Calculated properties

r²SCAN-D4//PBE0-D3(BJ) gives the gas-phase reaction TiCp(NMe2)3 + H2 → TiH(NMe2)3 + CpH (remark: not checked against measurements) a reaction enthalpy at 298 K of 145.1 kJ/mol. r²SCAN-D4//ωB97X-D3(BJ) predicts that the metathesis reaction NbF5 + Al(CH3)3 → Nb(CH3)F4 + Al(CH3)2F in the gas phase (remark: not checked against measurements) has a reaction enthalpy at 298 K of -36.1 kJ/mol. PW6B95-D3(BJ)//ωB97X-D3(BJ) gives the protonolysis reaction WF6(g) + H2O2(g) → W(OOH)F5(g) + HF(g) (remark: the same calculation in ωB97M-V missed its lab check on transition metals' reaction enthalpies) a reaction enthalpy at 298 K of 17.6 kJ/mol. ωB97M-V//PBE0-D3(BJ) predicts that the gas-phase reaction Ir(hfac)(CO)2 → Ir(hfac)(CO) + CO (hfac: hexafluoroacetylacetonate) (remark: not checked against measurements) has a reaction enthalpy at 298 K of 275.7 kJ/mol. PW6B95-D3(BJ)//ωB97X-D3(BJ) gives the gas-phase oxidative addition Pt(acac)2 + H2 → PtH2(acac)2 (acac: acetylacetonate) (remark: the same calculation in ωB97M-V missed its lab check on transition metals' reaction enthalpies) a reaction enthalpy at 298 K of 19.6 kJ/mol. ωB97M-V//ωB97X-D3(BJ) predicts that the gas-phase reaction C6H5NH2 + Si(CH3)(OSiH3)3 → CH4 + Si(OSiH3)3(NHC6H5) (second reactant: a molecular model of a methyl; surface modeled: a low-k organosilicate) (remark: not checked against measurements) has a reaction enthalpy at 298 K of -70.7 kJ/mol, a Gibbs energy of reaction at 100 °C and 1 bar of -56.1 kJ/mol, a Gibbs energy of reaction at 200 °C and 1 bar of -51.2 kJ/mol, a Gibbs energy of reaction at 300 °C and 1 bar of -46.0 kJ/mol and a Gibbs energy of reaction at 400 °C and 1 bar of -40.7 kJ/mol. ωB97M(2)//PBE0-D3(BJ) predicts that the gas-phase reaction Mg(dmap)2 + H2O → Mg(OH)(dmap) + Hdmap (dmap: 1-dimethylamino-2-propoxo) (remark: not checked against measurements) has a reaction enthalpy at 298 K of 70.9 kJ/mol. r²SCAN-D4//PBE0-D3(BJ) predicts that the gas-phase reaction PH2(NEt2) → PH + HNEt2 (remark: not checked against measurements) has a reaction enthalpy at 298 K of 194.0 kJ/mol. r²SCAN-D4//PBE0-D3(BJ) gives the gas-phase reaction SbH2Me → SbH + CH4 (remark: not checked against measurements) a reaction enthalpy at 298 K of 55.9 kJ/mol. PBE0-D3(BJ) predicts that the gas-phase reaction NiCl2 + SiH4 → NiHCl + SiH3Cl (remark: not checked against measurements) has a reaction enthalpy at 298 K of 63.8 kJ/mol and a reaction entropy at 298 K and 1 bar of 30 J/(mol K). PBE0-D3(BJ)//ωB97X-D3(BJ) predicts that the metathesis reaction AlH(CH3)2 + AlCl3 → AlH(CH3)Cl + Al(CH3)Cl2 in the gas phase (remark: not checked against measurements) has a reaction enthalpy at 298 K of -32.0 kJ/mol. r²SCAN-D4//PBE0-D3(BJ) gives the gas-phase reaction CH3CHNH → CH2CHNH + H (remark: not checked against measurements) a reaction enthalpy at 298 K of 359.0 kJ/mol.